First-principles data

Crystal, Symmetry, Method, Result
CsNiPO4·6H2O, F-43m, r2SCAN+U, calculated direct gap E_g^dir 5.26 eV
C12H34B12N4, P-1, HSE, calculated direct gap E_g^dir 5.84 eV; calculated E_g (with SOC) 5.80 eV
BaO3, Aea2, HSE, calculated direct gap E_g^dir 4.49 eV; calculated E_g (with SOC) 4.50 eV
HI, C2/c, HSE, calculated direct gap E_g^dir 4.23 eV; calculated E_g (with SOC) 3.99 eV; calculated smallest direct gap including spin–orbit coupling (SOC) 3.99 eV